r²SCAN predicts that TaVAl2 (I4/mmm) has a d_NN(Al–Al) of 2.73 Å and a Ta–V nearest-neighbor distance of 2.73 Å.
r²SCAN+U predicts that Fe2(OH)3Cl (ferrous hydroxychloride) (P2_1/c) has an O–H nearest-neighbor distance of 0.97 Å, a Fe–O nearest-neighbor distance of 2.04 Å and a H–Cl nearest-neighbor distance of 2.29 Å.
r²SCAN gives Ba6ThO8 (Fm-3m) a Th–O nearest-neighbor distance of 2.34 Å and a Ba–O nearest-neighbor distance of 2.75 Å.
r²SCAN+rVV10 predicts that Na2Ag2PaTe4 (C2/m) has an Ag–Te nearest-neighbor distance of 2.81 Å, a Pa–Te nearest-neighbor distance of 3.10 Å and a Na–Te nearest-neighbor distance of 3.18 Å.